Computed values

| Compound | System | Functional | Remark | Result |
|---|---|---|---|---|
| Si(111), with one H on each top Si atom | ordered monolayer of the alkene C8H8 (Si-H* + R-CH=CH2 → Si-CH2CH2R*, R = phenyl), 3.13 molecules per nm², 2 per cell | BEEF-vdW on rev-vdW-DF2 geometries | this kind of calculation missed its lab check; such changes were mostly too negative | surface-dipole contribution to the work function change on coating (vacuum-level step, no band bending) -0.41 eV |
| c-boron nitride | tungsten replacing boron (W(B)), neutral charge state, 1 unpaired electron, defect concentration 1 × 10²⁰ cm⁻³ | r2SCAN + T-matrix and Boltzmann transport | this method missed its lab check; leaves out scattering by the defect's spin or reorientation; the force constants are rough | average inverse relaxation time for phonon-defect scattering at 3 THz (mass term only) 9.4 ns⁻¹; average inverse relaxation time for phonon-defect scattering at 4 THz (mass term only) 83 ns⁻¹; average inverse relaxation time for phonon-defect scattering at 6 THz (mass term only) 550 ns⁻¹; average inverse relaxation time for phonon-defect scattering at 8 THz (mass term only) 110 ns⁻¹; average inverse relaxation time for phonon-defect scattering at 12 THz (mass term only) 54 ns⁻¹; average inverse relaxation time for phonon-defect scattering at 16 THz (mass term only) 54 ns⁻¹ |